First-principles data

With r²SCAN, we obtain for RbBSe₃ [P2₁/c] a formation energy from the elements of -0.67 eV per atom.
Calculations on SnTe [Pnma] with G₀W₀@r2SCAN (with r2SCAN's spin-orbit coupling added) yield a smallest direct bandgap in single-shot GW (G₀W₀) with spin–orbit effects of 0.90 eV and a theoretical difference between the direct and fundamental band gaps (G0W0+SOC) of 0.37 eV.
Calculations on Mg₂ZnO₃ [Immm] with DD-RSH-CAM with spin-orbit coupling yield a theoretical band-gap energy of 6.52 eV.
With r²SCAN, we obtain for MgV₃O₉ [C2/c] an energy to create one oxygen vacancy on a crystal facet of -0.27 eV.
With r2SCAN+rVV10, we obtain for In₂BiTe [P3̄m1] a compression modulus of 28 GPa.
Calculations on Ag₂InAlTe₄ [I4̄] with HSE06 yield a theoretical band-gap energy of 1.52 eV.
With r2SCAN+rVV10, we obtain for PbHfO₄ [I4₁/a] an elastic shear modulus of 53 GPa and a Young's modulus of 144 GPa.
With r²SCAN, we obtain for MgSiO₃ ilmenite a compression modulus of 212 GPa. Experimentally, it has a bulk modulus of 212 GPa (ilmenite, adiabatic).